Calculated properties

| compound | system | functional | remark | result |
|---|---|---|---|---|
| gaseous ZnMe(NEtMe)⁻ | doublet, anion of: (ethylmethylamido)(methyl)zinc | ωB97X-D3(BJ) | the ion is at best metastable | center-to-ligand Zn-C separation 2.032 Å; R_Zn–N 1.927 Å; bond angle ∠(C–Zn–N) 122 degrees |
| gaseous ZnMe(O2CH) | name: (formato)(methyl)zinc | ωB97X-D3(BJ) | - | center-to-ligand Zn-C separation 1.937 Å; center-to-ligand Zn-O separation 2.065 Å; bond angle ∠(C–Zn–O) 148 degrees; O–Zn–O angle 64 degrees |
| gaseous Zn(iPr-amd)(C2H5) | iPr-amd: N,N'-diisopropylacetamidinate | PBE0-D3(BJ) | - | zinc-carbon bond length (central atom to ligand atom) 1.945 Å; shortest center-to-ligand Zn-N bond length 2.012 Å; longest Zn-N bond length from the central atom to a ligand 2.045 Å; IAO atomic charge at the Zn centre 1.27 e; Bader partial charge on the central zinc atom 0.99 e |
| transition state of the gas-phase ligand exchange Zn(CH3)2 + Zn(C2H5)2 → Zn(C2H5)(CH3) + Zn(C2H5)(CH3) | on the S = 0 spin surface | ωB97X-D3(BJ) | - | Zn-C distance (shorter breaking bond) 2.15 Å; Zn-C Mayer bond order (shorter breaking bond) 0.58; Zn-C distance (longer breaking bond) 2.16 Å; Zn-C Mayer bond order (longer breaking bond) 0.56; Zn-C distance (shorter forming bond) 2.22 Å; Zn-C Mayer bond order (shorter forming bond) 0.48 |
| Zn(C2H5)2 + HCOOH → Zn(C2H5)(HCOO) + C2H6 TS (protolysis, gas phase) | on the S = 0 spin surface | ωB97X-D3(BJ) | - | length of the breaking Zn–C bond 2.12 Å; Mayer bond order of the scissile zinc–carbon bond 0.63; length of the breaking H–O bond 1.19 Å; Mayer bond order of the scissile hydrogen–oxygen bond 0.53; interatomic distance R(Zn-O) of the incipient bond 2.06 Å; Mayer bond order of the forming Zn-O bond 0.42 |
| gaseous ZnMe(NHEt) | - | PBE0-D3(BJ) | - | d_Zn-C (central atom-ligand bond) 1.911 Å; d_Zn-N (central atom-ligand bond) 1.805 Å; IAO atomic charge at the Zn centre 1.25 e; Q_Bader of the central Zn 0.93 e |
| gaseous ZnMe(Me-amd) | name: (N,N'-dimethylacetamidinato)(methyl)zinc | ωB97X-D3(BJ) | - | center-to-ligand Zn-C separation 1.954 Å; shortest Zn–N bond length (central atom to ligand) 2.038 Å; maximum centre-to-ligand Zn–N distance 2.047 Å; smallest ∠(C–Zn–N) 147 degrees; largest C–Zn–N bond angle 148 degrees; N–Zn–N angle 66 degrees |
| gaseous ZnMe2(SMe2) | name: (dimethyl sulfide)dimethylzinc | ωB97X-D3(BJ) | - | center-to-ligand Zn-C separation 1.966 Å; R_Zn–S 2.682 Å; C–Zn–C angle 163 degrees; bond angle ∠(C–Zn–S) 99 degrees |